Computed values

We ran DFT-r2SCAN on TiCuAl2 [Imm2] and found that its density of states within about 0.2 eV of the Fermi level is 0.498 states/eV per atom, its mean Fermi velocity is 4.351 10⁵ m/s, its spin polarisation near the Fermi level is 2.83 % and its largest spin moment on one atom is 0.800 μB.
When Hf₂ZrSe₃Te₃ [P3m1, no. 156] (+1% biaxial (0001) strain at constant perpendicular cell length) is calculated with DFT-PBEsol, the density of states within about 0.2 eV of the Fermi level is 0.222 states/eV per atom.
When AlB2-type NbB₂ [P6/mmm, no. 191] (uniaxial ε_[11̄00] = +1.5%, ε⊥ = 0) is calculated with DFT-PBEsol, the density of states within about 0.2 eV of the Fermi level is 0.333 states/eV per atom, the mean Fermi velocity is 8.184 10⁵ m/s, the energy relative to the unstrained cell is 3.887 meV/atom and the uniaxial stress, positive in tension is 8.907 GPa.
We ran MS2 on TiWCo₄ [F4̄3m, no. 216] and found that its density of states within about 0.2 eV of the Fermi level is 0.894 states/eV per atom, its spin polarisation near the Fermi level is 31.08 % and its largest spin moment on one atom is 1.295 μB.
When Mg₄ZnSb [R3̄m, no. 166] is calculated with DFT-r2SCAN (remark: doubtful), the density of states within about 0.2 eV of the Fermi level is 0.229 states/eV per atom.
When WPCl [P6̄m2, no. 187] is calculated with vdW-DF-cx, the density of states within about 0.2 eV of the Fermi level is 0.656 states/eV per atom.
When Ni [Fm-3m] is calculated with DFT-r2SCAN, the density of states within about 0.2 eV of the Fermi level is 1.236 states/eV per atom, the mean Fermi velocity is 3.530 10⁵ m/s, the spin polarisation near the Fermi level is -77.07 %, the shear modulus (Hill average) is 109.7 GPa, the Young's modulus (Hill average) is 282.2 GPa and the elastic constant C11 is 313.6 GPa. When it is measured, the shear modulus is 78 GPa (approximate value), the Young's modulus is 207 GPa (bulk) and the C11 is 247 GPa (fcc).
When SrNbSbS6 [P312] (+1.5% uniaxial strain along [0001]) is calculated with DFT-PBEsol (remark: doubtful), the density of states within about 0.2 eV of the Fermi level is 0.119 states/eV per atom.
We ran DFT (LDA) on IrNi₂Si₆ [I4/mmm, no. 139] (at a pressure of 4.5 GPa) and found that its density of states within about 0.2 eV of the Fermi level is 0.179 states/eV per atom.
When L10 NiFe [P4/mmm] is calculated with revPBE, the density of states within about 0.2 eV of the Fermi level is 0.619 states/eV per atom, the mean Fermi velocity is 4.721 10⁵ m/s, the spin polarisation near the Fermi level is -31.77 % and the largest spin moment on one atom is 2.586 μB. When Fe0.5Ni0.5 (alloy, Fm-3m) is measured, the ordered moment is 2.54 μB (single crystal, for Fe, 300 K, disordered, neutron scattering).
We ran DFT-PBEsol on ordered Hf₀.₂₅Zr₀.₇₅N [Cmmm, no. 65] (strained +3.38% in shear between [100] and [001]) and found that its density of states within about 0.2 eV of the Fermi level is 0.330 states/eV per atom, its energy relative to the unstrained cell is 10.24 meV/atom and its shear stress is 8.307 GPa.
When η-Hf₃N₂ [R3̄m, no. 166] (uniaxial strain ∥ [0001]: -2%) is calculated with DFT-PBEsol, the density of states within about 0.2 eV of the Fermi level is 0.312 states/eV per atom.
When CdGa₂As₂ [Cmmm, no. 65] (at a pressure of 6 GPa) is calculated with r²SCAN+D3(BJ) (remark: doubtful), the density of states within about 0.2 eV of the Fermi level is 0.349 states/eV per atom.
When K₂ZrMoO₆ [P4/mmm, no. 123] is calculated with DFT-r2SCAN, the density of states within about 0.2 eV of the Fermi level is 0.104 states/eV per atom.
We ran DFT (LDA) on ordered TiS₀.₅Se₁.₅ [P3m1, no. 156] (keeping the Mo₂SSe₃ lattice) and found that its density of states within about 0.2 eV of the Fermi level is 0.421 states/eV per atom.
We ran PW91 on ordered In₀.₄Al₀.₆P₀.₂Sb₀.₈ [R3m, no. 160] (remark: doubtful) and found that its density of states within about 0.2 eV of the Fermi level is 0.036 states/eV per atom.
We ran DFT-PBEsol on FeCo3 [Pmmm] (+2% uniaxial strain along [010], other dimensions held) and found that its density of states within about 0.2 eV of the Fermi level is 0.992 states/eV per atom, its mean Fermi velocity is 3.093 10⁵ m/s, its spin polarisation near the Fermi level is -60.66 %, its largest spin moment on one atom is 2.471 μB, its energy relative to the unstrained cell is 3.610 meV/atom and its uniaxial stress, positive in tension is 5.661 GPa.
We ran DFT (LDA) on Mn [Fm-3m] (at 2 GPa) (remark: doubtful) and found that its density of states within about 0.2 eV of the Fermi level is 1.513 states/eV per atom and its mean Fermi velocity is 3.983 10⁵ m/s.
We ran DFT-r2SCAN on double perovskite Ba₂CaIrO₆ (remark: not the ground state; doubtful) and found that its density of states within about 0.2 eV of the Fermi level is 0.916 states/eV per atom.
When Pt4GeSi [P-6m2] is calculated with DFT-r2SCAN, the density of states within about 0.2 eV of the Fermi level is 0.395 states/eV per atom.
When ZrReS₄ [P6̄m2, no. 187] is calculated with DFT-r2SCAN, the density of states within about 0.2 eV of the Fermi level is 0.499 states/eV per atom, the spin polarisation near the Fermi level is 35.28 % and the largest spin moment on one atom is 0.163 μB.
When In₂CO [P3m1, no. 156] is calculated with DFT-PBEsol, the density of states within about 0.2 eV of the Fermi level is 0.198 states/eV per atom and the mean Fermi velocity is 4.048 10⁵ m/s.
When Al₂MnNi [P4/mmm, no. 123] is calculated with DFT-PBEsol, the density of states within about 0.2 eV of the Fermi level is 0.474 states/eV per atom, the mean Fermi velocity is 4.053 10⁵ m/s, the spin polarisation near the Fermi level is -22.35 % and the largest spin moment on one atom is 2.178 μB.
We ran DFT-r2SCAN on cubic elpasolite Rb₂KVF₆ and found that its density of states within about 0.2 eV of the Fermi level is 0.758 states/eV per atom, its spin polarisation near the Fermi level is 100 % and its largest spin moment on one atom is 1.872 μB.